DFT results

LDA gives PtRhO4 [Cmmm, #65] (remark: doubtful: the average over energy may be far from the value at the Fermi level itself, and can even change the other way) a N(E) within ~0.2 eV of EF of 0.668 states/eV per atom.
PBEsol predicts that a two-dimensional (2D) nanosheet of ordered W0.5Mo0.5O2 has an ionization potential (IP) of 6.54 eV.
PBEsol gives ordered Ga0.5Al0.5BN2 [Cm, #8] ((001) plane strained biaxially by +2.4%, remaining dimensions unchanged) a hole effective mass (harmonic mean over directions) of 0.657 m_e, a strain energy Es of 16.55 meV per atom and a direction-averaged in-plane stress σip (positive for tension) of 12.99 GPa.
LDA predicts that VAuTe2 [P-3m1, #164] (remark: not the ground state) has a magnetic moment of 0.00 μB per atom.
PBE predicts that ordered FeSe0.5Te0.5 [P-6m2, #187] ([1-100] axis strained uniaxially by +3%) has a magnetic moment of 0.88 μB per atom.
revPBE gives AlZn2Zr [P4/mmm, #123] a N(E) within ~0.2 eV of EF of 0.340 states/eV per atom and a mean carrier speed at the Fermi energy of 5.970 10⁵ m/s.
PBE gives ordered Sn0.5Ge0.5Sb2Te4 [C2/m, #12] (-0.8% (100) biaxial strain) a distance from tellurium to the furthest atom in its first coordination sphere of 3.357 Å and an out-of-plane strain ε⊥ for the (100) orientation of 0.831 %.
r2SCAN gives a two-dimensional (2D) nanosheet of ordered Hf0.5Zr0.25Ti0.25NBr (isotropic in-plane strain of +0.75%) a mean distance to the closest neighbouring atom of 2.282 Å, a thickness between the outermost atoms of 5.769 Å, a distance from nitrogen to the closest atom in its first coordination shell of 2.006 Å and a distance from nitrogen to the furthest atom in its first coordination sphere of 2.190 Å.